gadolinium oxyhydride [P4/nmm, tetragonal]
functional: r2SCAN meta-GGA
site magnetic moment (max.): 6.85 μ_B
saturation magnetization: 0.00 T
energy change from FM to the most stable non-FM ordering: -6 meV per magnetic atom

Ti₈Hf₃GdO₂₃Cl [P1, triclinic]
functional: r2SCAN meta-GGA
remark: the magnetic order is undecided
site magnetic moment (max.): 6.86 μ_B
saturation magnetization: 0.19 T

V₄Al₃FePb₄Sr₄O₂₄ [P-43m, cubic]
functional: r2SCAN meta-GGA
site magnetic moment (max.): 3.83 μ_B
saturation magnetization: 0.00 T
energy change from FM to the most stable non-FM ordering: -44 meV per magnetic atom

VCsF₃ [R-3m, rhombohedral]
functional: r2SCAN+U
site magnetic moment (max.): 2.26 μ_B
saturation magnetization: 0.00 T
energy change from FM to the most stable non-FM ordering: -76 meV per magnetic atom

Zr₇AuSr₁₆O₃₂ [P-1, triclinic]
functional: r2SCAN0
remark: the magnetic order is undecided
site magnetic moment (max.): 0.32 μ_B

Ga₇Hg₁₆Ag₇GdLiS₃₂ [P-42m, tetragonal]
functional: r2SCAN meta-GGA
remark: the magnetic order is undecided
site magnetic moment (max.): 6.97 μ_B
saturation magnetization: 0.05 T
energy change from FM to the most stable non-FM ordering: 0.0 meV per magnetic atom

AlBeMnMo₂Nb₂Si [Ima2, orthorhombic]
functional: r2SCAN meta-GGA
site magnetic moment (max.): 2.90 μ_B
saturation magnetization: 0.00 T
spin polarization ratio at the Fermi energy (absolute value): 0.00 %
energy change from FM to the most stable non-FM ordering: -39 meV per magnetic atom

Ti₇AlMg₄O₁₆ [P-1, triclinic]
functional: r2SCAN+U
remark: the magnetic order is undecided
site magnetic moment (max.): 0.68 μ_B
saturation magnetization: 0.04 T
energy change from FM to the most stable non-FM ordering: -2 meV per magnetic atom

MoW₁₇TaS₃₅ [Cm, monoclinic]
functional: r2SCAN+rVV10
site magnetic moment (max.): 3.10 μ_B
saturation magnetization: 0.00 T
energy change from FM to the most stable non-FM ordering: -3 meV per magnetic atom

AlMn₄B₅ [Cmcm, orthorhombic]
functional: r2SCAN meta-GGA
site magnetic moment (max.): 2.64 μ_B
energy change from FM to the most stable non-FM ordering: -90 meV per magnetic atom

Cu₃₁YO₄₈ [R3, rhombohedral]
functional: r2SCAN+U
site magnetic moment (max.): 0.89 μ_B
energy change from FM to the most stable non-FM ordering: -79 meV per magnetic atom

MnSr₂O₃ [Pnma, orthorhombic]
functional: r2SCAN+U
site magnetic moment (max.): 3.81 μ_B
saturation magnetization: 0.00 T
energy change from FM to the most stable non-FM ordering: -51 meV per magnetic atom

Al₁₂Co₁₀SrLi₇ [P4/nmm, tetragonal]
functional: r2SCAN meta-GGA
remark: the magnetic order is undecided
site magnetic moment (max.): 0.74 μ_B
saturation magnetization: 0.07 T
spin polarization ratio at the Fermi energy (absolute value): 6 %

Lu2YC [P63mc]
functional: r2SCAN+D4
remark: the magnetic order is undecided
site magnetic moment (max.): 0.36 μ_B
saturation magnetization: 0.07 T
spin polarization ratio at the Fermi energy (absolute value): 13 %
energy change from FM to the most stable non-FM ordering: 1 meV per magnetic atom

Sr₁₂Bi₁₁Cu₁₂CmS₃₆ [Pm, monoclinic]
functional: r2SCAN meta-GGA
remark: the magnetic order is undecided
site magnetic moment (max.): 6.66 μ_B
saturation magnetization: 0.05 T
energy change from FM to the most stable non-FM ordering: 0.0 meV per magnetic atom

FeMn₃ [Pmmm, orthorhombic]
functional: r2SCAN meta-GGA
site magnetic moment (max.): 3.63 μ_B
saturation magnetization: 1.22 T
spin polarization ratio at the Fermi energy (absolute value): 34 %

CaNi4O8 [R-3m]
functional: r2SCAN+U
site magnetic moment (max.): 1.68 μ_B
saturation magnetization: 0.00 T
energy change from FM to the most stable non-FM ordering: -3 meV per magnetic atom

Ga₁₆Co₁₅Lu [Fm-3m, cubic]
functional: r2SCAN meta-GGA
site magnetic moment (max.): 1.18 μ_B
saturation magnetization: 0.06 T
spin polarization ratio at the Fermi energy (absolute value): 17 %

Ti₈YbO₆ [C2/m, monoclinic]
functional: r2SCAN meta-GGA
remark: the magnetic order is undecided
site magnetic moment (max.): 0.26 μ_B
saturation magnetization: 0.00 T
spin polarization ratio at the Fermi energy (absolute value): 0.00 %
energy change from FM to the most stable non-FM ordering: -1 meV per magnetic atom

Sr₅GdYAlB₆O₁₈ [P1, triclinic]
functional: r2SCAN meta-GGA
site magnetic moment (max.): 6.86 μ_B
saturation magnetization: 0.00 T
energy change from FM to the most stable non-FM ordering: -17 meV per magnetic atom

Ba4Mn3Po(PO4)8 [C2/m]
functional: r2SCAN+U
remark: the magnetic order is undecided
site magnetic moment (max.): 2.63 μ_B
saturation magnetization: 0.05 T
energy change from FM to the most stable non-FM ordering: -3 meV per magnetic atom

Zn₂Ir₄CoSiB₂ [P4/mbm, tetragonal]
functional: r2SCAN meta-GGA
remark: the magnetic order is undecided
site magnetic moment (max.): 0.44 μ_B
saturation magnetization: 0.00 T
spin polarization ratio at the Fermi energy (absolute value): 0.00 %
energy change from FM to the most stable non-FM ordering: -1 meV per magnetic atom

Pt₄Ni₃Mn [I4/mmm, tetragonal]
functional: r2SCAN meta-GGA
site magnetic moment (max.): 3.92 μ_B
saturation magnetization: 0.86 T
spin polarization ratio at the Fermi energy (absolute value): 51 %
energy change from FM to the most stable non-FM ordering: 15 meV per magnetic atom

BaNb8O14 [P-3m1]
functional: r2SCAN meta-GGA
remark: the magnetic order is undecided
site magnetic moment (max.): 0.22 μ_B
saturation magnetization: 0.04 T
spin polarization ratio at the Fermi energy (absolute value): 21 %
energy change from FM to the most stable non-FM ordering: -1 meV per magnetic atom